- Ca2BeGe2O7 [P-421m]: r2SCAN meta-GGA volume 12.3 Å³/atom
- GaAs with 40% GaP, doped with 10^16.87 cm⁻³ Be, grown at 770 °C with anion share 0.5: HSE (33% exact exchange) defect energies in mass action (remark: an upper limit) log10 of the compensating charge per cm³ 12
- YTi6Rh3 [Cmcm]: r2SCAN meta-GGA volume 17.1 Å³/atom
- Li₂ZnS₂ [P3m1, no. 156]: r²SCAN+rVV10 density 2.93 g/cm³, cohesive energy 3.47 eV/atom